Q: What does PBEsol give for neutral V_{Ge} (next to 3 Si and 1 Sn) in Si7Ge3Sn4 (P1) (28-atom host supercell, chemical potentials taken from the elemental phases) (remark: doubtful: a label or description may not fit the structure that was computed)?
A: The formation energy is 0.8 eV.